DFT results

Q: What does r2SCAN on r2SCAN+rVV10 geometries give for a surface Zn atom (bonded to 2 O and 2 F, and to F of the adsorbate; 2.7 Å below the adsorbate-free surface's top heavy atom) beside reacted XeF2 (split into FXe (on O) and F (on Zn)) on fluorinated wurtzite ZnO(10-10), with 11.9 F per nm² (coverage 0.75 per nm²) (remark: the surface is metastable, as it has a lower form; other products may be lower)?
A: The Zn Bader charge (ground state) is 1.39 e and the QTAIM charge of Zn in the presence of the core hole, including the hole's charge is 1.99 e.